DFT results

VPtSe4 [C2/m] by r2SCAN+rVV10 => atomic volume 21.0 Å³/atom
PbZnTe2 [P4/mmm] by PET-OMat-S (machine-learned potential) => atomic volume 28.1 Å³/atom